DFT results

| formula | space group | functional | net magnetic moment μ [Bohr magnetons per atom] |
|---|---|---|---|
| Fe4CoPb2 | R-3m, No. 166 | PBEsol | 1.49 |
| LaFe3O4 | Pm-3n | PBEsol+SOC | 1.15 |